Computed values

When Mg4Au2Ga3 in P-1 is calculated with DFT (r2SCAN), the 5d orbital population per Au atom (occupied states) is 9.7, the centre of gravity of the occupied Au 5d states with respect to the Fermi energy is -5.56 eV, the 4s orbital population per Ga atom (occupied states) is 1.6, the centre of gravity of the occupied Ga 4s states with respect to the Fermi energy is -6.32 eV, the 4p orbital population per Ga atom (occupied states) is 2.9 and the centre of gravity of the occupied Ga 4p states with respect to the Fermi energy is -3.08 eV.
When DyCuIn in P-62m is calculated with DFT (r2SCAN), the second-order elastic constant C11 is 144 GPa, the second-order elastic constant C12 is 40.8 GPa, the second-order elastic constant C13 is 73.7 GPa, the second-order elastic constant C33 is 102 GPa and the second-order elastic constant C44 is 68.0 GPa.
We ran DFT (r2SCAN) on MgRuZn6 in C2/m and found that its ρλ along the worst axis is 26.4 ×10⁻¹⁶ Ω m².
We ran r2SCAN shifted to the HSE06 gap on NaPtPuO6 in P-31c and found that its calculated absorption threshold measured from the band-gap energy is 0.09 eV, its absorption threshold for vertical transitions at α = 10 μm⁻¹ is 2.27 eV, its direct optical absorption coefficient α at λ = 589 nm is 0.00 per μm and its maximum theoretical PV efficiency for a 0.5-micrometer-thick absorber (direct absorption only) is 18.4 %.
We ran DFT (r2SCAN) on Ti2CTe in P63/mmc and found that its bare conduction-electron plasma energy E_p is 2.87 eV, its ħω of the lowest plasmon is 19.56 eV, its solar absorptance of an opaque sample is 48 %, its fraction of daylight transmitted by a 10-nm-thick film is 32 %, its width of the hyperbolic frequency range is 0.00 eV and its ⟨ε_2^inter⟩ (800–2500 nm) is 36.
When C11H16N2O3 in P-1 is calculated with r2SCAN+rVV10, the cell volume per atom is 8.1 Å³/atom.
When La3RhZn in Fmmm is calculated with DFT (r2SCAN), the μ_0M is 0.019 T and the Fermi-level spin polarization is 7 %.
When PtScTaO6 in P42nm is calculated with hybrid DFT (HSE06), the calculated band gap is 2.68 eV.